Calculations on substitutional Al on the Ga sublattice at an anti-phase boundary on (110) in cubic GaSb (space group F-43m) (charge 0) with HSE06 on r2SCAN geometries (VASP) (remark: not checked against measurements) yield a segregation energy at the site closest to the fault plane (negative = bound) of 0.135 eV and an E_seg at the most stable site near the fault, negative for binding of 0.003 eV.
Calculations on hafnium occupying the silicon site at a fault with the (4,1) stacking sequence on the (0001) plane of hexagonal SiC (space group P63mc) (4H polytype, Zhdanov numbers counted towards the Si face, charge 0) with PBEsol on rescaled r2SCAN geometries (VASP) (remark: not checked against measurements) yield an E_seg (site nearest the SF plane vs. bulk k site, negative = bound) of 0.165 eV and an energy of segregation from the cubic site of the bulk crystal to the preferred site close to the fault (negative when bound) of 0.009 eV.
With RPBE on rescaled rev-vdW-DF2 geometries, we obtain for N in place of one Co atom 0.1 Å below the Co/Si-terminated CoSi(100) surface (N relaxes off the site) (remark: the same calculation in rev-vdW-DF2 missed its lab check on pure metals) an energy of the impurity at this site relative to the same kind of site 4.3 Å deep (negative means more stable here) of -2.87 eV.
With HSE06 on r2SCAN geometries (VASP), we obtain for B_Ge at the (0001) I3 (T2) stacking fault in hexagonal Ge (space group P63/mmc) (charge -1) (remark: not checked against measurements) a segregation energy at the site closest to the fault plane (negative = bound) of -0.009 eV and an E_seg at the most stable site near the fault, negative for binding of -0.055 eV.